First-principles data

1. Zr2ZnC, (001) film, about 9 Å thick (on the ordered crystal's own axes), with Hg for the outermost Zn: PBEsol average DOS within approximately ±0.2 eV of the Fermi level 0.583 states/eV per atom
2. A15 IrV₃, Ni-for-Ir substitution, 1 of 8 replaced: PBEsol substitution energy 1.43 eV
3. PbZnCd2SSe3 (Pm): HSE06 calculated electronic band gap 2.02 eV
4. Sr4Zn3Ge (Pmm2), neutral Ge vacancy, 32-atom cell: r2SCAN maximum host-atom displacement 0.147 angstrom
5. PtY₃Mg₃Si₂ (P6̄2m), (101̄0) surface, t_film = 18.6 Å: PBEsol average DOS within approximately ±0.2 eV of the Fermi level 0.462 states/eV per atom
6. Ga₃Al₃S₆Te₂Se (Cm): HSE06 calculated electronic band gap 1.16 eV
7. Y2PbTe4 (P-1), neutral H interstitial, 35-atom cell, from the pure elements: PBEsol (remark: doubtful) defect formation energy 1.02 eV
8. KAt (Fm3̄m): PET-MAD-S 1.6 (machine-learned potential) E_form -1.58 eV/atom
9. zinc-blende CdTe (F-43m), Sn substituting for Cd, 1 in 16: HSE06 calculated widest DOS gap near the Fermi level EF 1.096 eV, calculated HOMO-LUMO gap 1.096 eV [measured: undoped CdTe (F-43m): band gap 1.45 eV (298 K)]
10. NbTiO₄ (Pmma), neutral Nb vacancy defect, supercell of 24 atoms: r²SCAN+D3(BJ)-ATM average DOS within approximately ±0.4 eV of the Fermi level 0.105 states/eV per atom, spin polarization around the Fermi energy -99.17 %, net spin magnetization integrated over the cell 1 μB, largest single-site spin moment (m_max) 0.384 μB
11. NiPd₂SiGe₃ (Cm): PBEsol volume per atom 15.8 Å3/atom
12. Mg2Zn5S6Se (R3m), In substituting for Zn (site 5 of 5), 1 in 15: r2SCAN (remark: doubtful: the moment doesn't fit the electron count, so bands are partly filled on this k-mesh) calculated widest DOS gap near the Fermi level EF 1.584 eV, calculated HOMO-LUMO gap 0.000 eV
13. LuCsTe₂ (R3̄m), (112̄0) surface, t_film = 4.4 Å: EV93 calculated electronic band gap 2.43 eV
14. α-Li₂O: HISS calculated lowest direct band-gap energy E_dir 8.248 eV
15. La₄Ba (I4/mmm): TASK average DOS within approximately ±0.2 eV of the Fermi level 1.289 states/eV per atom
16. Ga8TeSe5S2 (P1), Br substituting for S (site 1 of 2), 1 in 4: HSE06+D3(BJ) calculated widest DOS gap near the Fermi level EF 0.666 eV, calculated HOMO-LUMO gap 0.000 eV